Simulation summary

PBE+D3(BJ) predicts that hexagonal AlBN$_{2}$ [P-6m2] (at 1.5 GPa) has a volume of 11.6 Å³/atom.
DFT-PBE predicts that α-thallium (+0.5% biaxial strain in the (0001) plane) has a calculated electronic band gap of 0.00 eV. In experiments on unstrained Tl (P63/mmc), the band gap is 0 eV (a metal, no gap).
DFT-PBEsol predicts that orthorhombic Si$_{7}$C$_{3}$ [Imm2] (at 8 GPa) has a volume of 13.4 Å³/atom.
DFT-PBEsol gives SnSi3O8 [R3m] a m$_{h}$* (harmonic average over directions) of 2.165 m₀.
DFT-PBE predicts that weberite-type Y$_{3}$TaO$_{7}$ [C222$_{1}$] (remark: doubtful: it includes the strain energy of another functional's geometry) has an E$_{f}$ of -3.41 eV atom⁻¹.
GW (G₀W₀@PBE) predicts that hexagonal ScBiO$_{3}$ [P6$_{3}$/mmc] has a calculated electronic band gap of 2.97 eV.
GFN1-xTB (tight binding) predicts that Sn3Ge4Si3 [Cm] (+2% biaxial strain in the (11-20) plane) has a volume of 26.2 Å³/atom.
PBE+D3(BJ) predicts that rhombohedral Ga$_{4}$TeSe$_{2}$S [R3m] (-2.25% uniaxial strain along [11-20]) has an a of 3.807 Å, a c of 47.74 Å, a D$_{calc}$ of 5.029 g/cm³, an average distance from each atom to its closest neighbor of 2.456 Å, a distance from sulfur to the closest atom in its first coordination shell of 2.394 Å and a longest S bond length in the first coordination shell of 2.419 Å.